Calculated properties

- the gas-phase reaction Al(CH3CH(CH2)CH3)3 → Al(CH3CH(CH2)CH3) + CH3CH(CH3)CH2CH2CH(CH3)CH3: ωB97M-V//PBE0-D3(BJ) (remark: not checked against measurements) 298 K enthalpy of reaction 138.1 kJ mol⁻¹
- the gas-phase silylation HfF4 + SiH2Cl2 → Hf(SiHCl2)F3 + HF: PW6B95-D3(BJ)//ωB97X-D3(BJ) (remark: not checked against measurements) H(products) − H(reactants) at 298 K 210.5 kJ mol⁻¹
- the gas-phase reaction In(OMe)3 + NH3 → In(NH2)(OMe)2 + MeOH: CCSD(T)//PBE0-D3(BJ) (remark: not checked against measurements) molar enthalpy of reaction, Δ_rH_m, at 298 K 8.8 kJ mol⁻¹
- the gas-phase reaction GaH2I → GaH + HI: CCSD(T)//PBE0-D3(BJ) (remark: not checked against measurements) molar enthalpy of reaction, Δ_rH_m, at 298 K 185.9 kJ mol⁻¹
- gas-phase reaction Al(CH3CH(CH2)CH3)3 → Al(CH3CH(CH2)CH3)2 + CH3CH(CH2)CH3: RPBE//PBE0-D3(BJ) (remark: not checked against measurements) 298 K enthalpy of reaction 267.2 kJ mol⁻¹
- gas-phase reaction Co(CH2CHCH2)(CO)3 → Co(CH2CHCH2)(CO)2 + CO: PBE0-D3(BJ) (remark: the same calculation in ωB97M-V missed its lab check) 298 K enthalpy of reaction 103.1 kJ mol⁻¹, entropy change on reaction at a temperature of 298 K and a pressure of 1 bar 154 J/(mol K)
- gas-phase reaction Hf(MeCp)2(CH3)2 + SiH3OH → Hf(OSiH3)(MeCp)(CH3)2 + MeCpH, second reactant: a molecular model of a lone silanol, in its smallest model; surface modeled: silica; MeCpH: 1-methylcyclopentadiene: PBE0-D3(BJ)//ωB97X-D3(BJ) (remark: not checked against measurements) H(products) − H(reactants) at 298 K -7.5 kJ mol⁻¹
- gas-phase reaction Ta(NMe2)5 + NH3 → Ta(NH2)(NMe2)4 + HNMe2: r2SCAN-D4//PBE0-D3(BJ) (remark: not checked against measurements) molar enthalpy of reaction, Δ_rH_m, at 298 K -4.4 kJ mol⁻¹